Computed values

a Ga dangling bond (backed by three N) with Si in place of the Ga near the interface of SiO2 on the polar faces of Al0.25Ga0.75N, 0.5 Å into the Al0.25Ga0.75N from interface 1, the metal face, (0001), of Al0.25Ga0.75N against SiO2 by HSE06 (remark: one site in one model; a nearby site is lower; a lower state of another sort isn't counted; a hybrid's energy for a metal is a doubtful reference; not checked against measurements) → passivation reaction energy (negative if exothermic) exchanging atoms with Si and α-Ga (Fermi level at mid-gap of Al0.25Ga0.75N) 0.20 eV